First-principles data

orthorhombic Ba3SiAlSn2 (Imm2, No. 44) by PET-MAD-S 1.6 (machine-learned potential) (remark: without LO-TO splitting) => highest zone-center phonon frequency 377 cm⁻¹
C2H6N10O2 (P-1), at 4.5 GPa by DD-r²SCANH => calculated smallest direct gap 5.859 eV